Calculated properties

r2SCAN+rVV10 gives the reaction Ta-O + HCl → Ta-Cl + H-O of one molecule with one Ta-O bond in Ta2O5 glass (before gas exposure, at one 1.89 Å bond chosen for a low TS, where the attacked Ta is 5-fold coordinated by O and the leaving O is 2-fold coordinated by Ta with a bond angle of 160°) (remark: a learned potential made the glass) an atoms-in-molecules (AIM) charge on the Ta undergoing attack of 2.93 e and a Bader charge of the leaving oxygen of -1.16 e.